First-principles data

Formula	Space group	Case	Theory	Remark	Result
reaction IrF(CO)2(g) → Ir(CO)2(g) + F(g)	-	-	CCSD(T)//ωB97X-D3(BJ)	not checked against measurements	BDE(0 K) 4.73 eV
m-HfO2 (130) twin boundary	-	-	r²SCAN	from thin grains and few k-points, so it can be tenths of an eV off; a lower structure may exist	EHO − E_VBM(bulk) 0.18 eV; lowest unoccupied level minus the bulk CBM 0.04 eV
bare CoSi2(111) slab whose topmost trilayer is Si–Co–Si	-	surface Si atom (bonded to 2 Co, and to 2 Cl and Ta of the adsorbate; 0.9 Å above the adsorbate-free surface's top heavy atom) beside reacted TaCl5 (split into Cl3Ta (on Co and Si), Cl (on Si) and Cl (on Co and Si)), at a coverage of 0.91/nm²	RPBE ΔSCF on r²SCAN+rVV10 geometries	its lab check passed, but had no case like this; other products may be lower	Si 2p3/2 core-level binding energy relative to EF (calibrated against one experimental peak) 100.22 eV; Si 2p3/2 BE shift from the substrate signal 0.72 eV
a free-standing (-111) film of 8 cation layers cut from monoclinic (P21/c) ZrO2	-	with 4 H2O taken up on each face per 44 Å² cell	LDA on r²SCAN+rVV10 geometries	not checked against measurements	ΔE vs. bulk m-phase (P21/c) and free H2O at 0 K -140.0 meV per cation
gaseous GaMe(iPr)	-	name: isopropyl(methyl)gallium	ωB97M-V without VV10//ωB97X-D3(BJ)	not checked against measurements	isotropic static electronic polarizability 13.7 Å³
α-quartz silicon(IV) oxide	-	oxygen vacancy, charge +1, spin 1/2, about C1 symmetry, nucleus: Si with 4 O at 1.58 to 1.82 Å, part of the defect, 4.45 Å from the atom with the most spin	DD-PBE0 on HSE06 geometries	this charge is never the stable one	atomic spin population (Voronoi partitioning) 0.001 electrons
gas-phase reaction Ir(acac)3 + H2 → IrH(acac)2 + Hacac	-	acac: acetylacetonato	transition-state theory on r²SCAN-D4//PBE0-D3(BJ)	not checked against measurements; oxidative addition wasn't searched	log10 k_eff (s⁻¹) per molecule at 100 Pa co-reactant pressure and 200 °C -13.9; log10 k_eff (s⁻¹) per molecule at 100 Pa co-reactant pressure and 300 °C -10.5; log10 k_eff (s⁻¹) per molecule at 100 Pa co-reactant pressure and 400 °C -8.1
gas-phase dissociation CMe4 → tBu + CH3	-	parent molecule: neopentane	r²SCAN-D4//ωB97X-D3(BJ)	not checked against measurements	BDE(0 K) 3.22 eV
the reaction cyclo[CCH2CH2CHCCHCH2CH]* + O* → cyclo[CCCH2CH2CCHCH2CH]* + OH* on Ir(111)	-	-	RPBE//rev-vdW-DF2	not checked against measurements	surface reaction energy ΔE, each adsorbate in its own cell -0.07 eV
Fd-3m Ge_(1−x)Sb_x with x = 1.56% (6.8×10²⁰ substitutional Sb atoms per cm³)	-	periodically doped with neutral impurities, r2SCAN cell parameters from before doping, excluding SOC, CB edge read at the L point	r²SCAN	the same calculation in HSE06 missed its lab check; the band edge that is followed isn't the host's outermost in this method	calculated ΔEg on doping (host-like band edges) 0.000 eV
monoclinic ScAl7N8	Cm	titanium on the scandium site, atomically ordered alloy, growth limit most favourable to defect formation, titanium and scandium chemical potentials of -1.01 and -1.41 eV, respectively, measured from the elements	r²SCAN with HSE06 band edges	the host itself is unstable; the chemical potentials are unsure; not checked against measurements	formation energy E_f of the defect with charge +1 for a Fermi level at the top of the valence band -3.25 eV; formation energy E_f of the defect with charge 0 for a Fermi level at the top of the valence band 0.90 eV; formation energy E_f of the defect with charge -1 for a Fermi level at the top of the valence band 6.08 eV; formation energy E_f of the defect with charge -2 for a Fermi level at the top of the valence band 12.03 eV; midgap formation energy -0.57 eV
GaAs (gallium monoarsenide)	-	gallium vacancy adjacent to hydrogen at an interstitial site, charge 0, spin 1, about Cs symmetry, nucleus: As with 4 Ga at 2.45 to 2.47 Å, 4.06 Å from the atom with the most spin, mean of 2 alike	PBEsol on HSE06 geometries	the ground state is unsure; not a gapped ground state in this method	arsenic-75 quadrupolar coupling constant CQ 8.29 MHz; atomic spin population (Voronoi partitioning) 0.046 electrons